| Crystal | Space group | Theory | Theoretical onset–gap separation (E_onset − E_gap) [eV] | E_onset (direct absorption, α = 10/μm) [eV] | Direct optical absorption coefficient α at λ = 589 nm [per μm] | Ideal solar cell efficiency for a 0.5 μm thick absorber with direct absorption only [%] |
|---|---|---|---|---|---|---|
| K2BiPuSe4 | P2/m | r2SCAN+rVV10 shifted to the HSE06 gap | 0.39 | 3.74 | 0.23 | 13.4 |
| Ba3As14 | P21/c, #14 | r2SCAN+rVV10 shifted to the HSE06 gap | 0.08 | 2.03 | 12 | 24.9 |
| RbCsAsP2 | Fmmm, #69 | r2SCAN+rVV10 shifted to the HSE06 gap | 0.37 | 1.73 | 30 | 22.5 |
| VIn3O6 | R-3, #148 | r2SCAN+U shifted to the HSE06 gap | 1.00 | 4.39 | 0.17 | 8.1 |
| MoNpNa2O6 | P21/c, #14 | r2SCAN shifted to the HSE06 gap | 0.03 | 1.88 | 28 | 27.5 |
| GaS | R3m, #160 | r2SCAN+rVV10 shifted to the HSE06 gap | 0.58 | 3.98 | 0.00 | 4.5 |
| Cu3I2Cl | Imm2 | r2SCAN+rVV10 shifted to the HSE06 gap | 0.08 | 4.01 | 0.00 | 11.3 |
| InScMnTe3 | Cmcm, #63 | r2SCAN+rVV10 shifted to the HSE06 gap | 0.28 | 2.03 | 14 | 24.4 |